| crystal | symmetry | system | theory | remark | tensile surface stress averaged over directions [N/m] |
|---|---|---|---|---|---|
| Y6OsI10 | P-1 | (001) surface, ending in I over I and I | r²SCAN+rVV10 | - | 0.0 |
| monoclinic Bi₂PtPdSr | P2₁/m | (010) face, top layer Bi2PtPdSr, then Bi2PtPdSr | r²SCAN+rVV10 | - | 2.3 |
| orthorhombic KN₃H₈ | C222₁ | (100) face, top layer a half layer of K, then 2 H | r²SCAN+rVV10 | - | 0.1 |
| ThCr2Si2-type Ir₂CeSi₂ | - | (101) face, top layer Si, then Ir | r²SCAN | - | 1.1 |
| indium orthovanadate-I | - | (010) face, top layer 2 O (out of 6 O), then In, a half layer of V, 4 O (out of 6 O) and In₂V₂O₄ | r²SCAN | - | 1.3 |
| orthorhombic In₃Ir | Pnma | (100) face, top layer In, then Ir | r²SCAN | - | 0.9 |
| hexagonal AlAuSc | P6̄2c | (101̄0) face, top layer Sc, then Sc and 2 Au | r²SCAN | - | 1.7 |
| trigonal V₂TbK₂RbO₈ | P3̄m1 | (011̄1) face, top layer a half layer of Rb, then KO | r²SCAN | 4f levels left out | 0.7 |
| Rh2Al9 | P21/c | (010) surface, ending in Al over Al | r²SCAN | - | 0.3 |
| galena (lead sulphide) | Fm3̄m | (210) face, top layer PbS, then PbS | r²SCAN+rVV10 | - | 0.1 |
| hexagonal Sn₃GaZr₅ | P6₃/mcm | (101̄1) face, top layer a half layer of Zr₂Ga, then Sn | r²SCAN | - | 1.4 |
| ThCr2Si2-type Pd₂SrSb₂ | - | (103) face, top layer Pd, then Sb | r²SCAN | - | 0.3 |
| AlFe₂O₄ spinel | Fd3̄m | (100) face, top layer a half layer of Fe₂O₄, then Al | r²SCAN | - | 0.1 |
| cubic GaPdRuSc | F4̄3m | (100) face, top layer a half layer of RuPd, then ScGa | r²SCAN | - | 2.1 |
| cubic ZnAg₂Mg | Fm3̄m | (111) face, top layer a half layer of Mg, then Ag | r²SCAN | - | 1.0 |
| monoclinic HgMg₂Se₃ | Cc | (010) face, top layer MgHgSe₂, then Mg₂Se₂ | r²SCAN+rVV10 | - | 0.1 |
| ZrS3 | Cmcm | (170) surface, ending in S over S, S, Zr, S and Zr | r²SCAN+rVV10 | - | 0.2 |
| orthorhombic Ta₅Sr₅O₁₇ | Pnnm | (100) face, top layer a half layer of O, then Sr₅Ta₅O₅ | r²SCAN | - | 3.4 |
| orthorhombic SnMnSb | Fmmm | (111) face, top layer Sb, then Mn | r²SCAN | - | 1.4 |
| CsCl-type ZnYb | - | (111) face, top layer a half layer of Zn, then Yb | r²SCAN | - | 0.8 |
| monoclinic TiSmO₃Cl | C2/m | (001) face, top layer Cl, then Sm | r²SCAN | 4f levels left out | 1.4 |
| orthorhombic La₅Si₂P₂ | Cmce | (110) face, top layer a half layer of La, then La and Si | r²SCAN+rVV10 | - | 1.9 |
| cubic NiCo₃ | Pm3̄m | (110) face, top layer a half layer of Co, then CoNi | r²SCAN | - | 2.2 |
| monoclinic NiZnAgF₆ | C2/c | (010) face, top layer Zn, then 2 F and NiF₂ | r²SCAN+U | - | -0.1 |
| Ho5Sb3 | P63/mcm | (0001) surface, ending in half a plane of Ho over Ho3Sb3 | r²SCAN+rVV10 | - | 1.1 |
| Sc4Pd3Cu | P4/mmm | (100) surface, ending in half a plane of Sc over Pd3Cu | r²SCAN | - | 0.4 |
| ErCo2B2 | I4/mmm | (101) surface, ending in half a plane of Er over Co | r²SCAN | - | 1.0 |
| orthorhombic Sn₂Rh | Cmce | (110) face, top layer Sn, then Rh | r²SCAN | - | 0.9 |
| LaB2O4Cl | P-1 | (001) surface, ending in Cl over La | r²SCAN | - | 0.2 |
| SrRhPt | Imma | (101) surface, ending in half a plane of Rh over Sr | r²SCAN | - | 2.4 |
| antiperovskite Fe3RhN | Pm-3m | (110) surface, ending in half a plane of Fe over FeRhN | r²SCAN | - | -0.3 |
| orthorhombic Sc₂GeS₄ | Pnma | (100) face, top layer S, then Ge | r²SCAN | - | -0.2 |